Simulation summary

3C-carborundum, As interstitial defect (Asᵢ), defect charge +5, carrier-phonon scattering not included by HSE06 (partly with r2SCAN force constants) + T-matrix and Boltzmann transport (remark: the same calculation in r2SCAN missed its lab check on dopants that give free carriers; the defect's scattering is probably a little low; may not be converged in the phonon mesh; rough, as it's largely extrapolated to long waves) → 300 K lattice thermal conductivity at a defect density of 1E21 cm-3 73.9 W/mK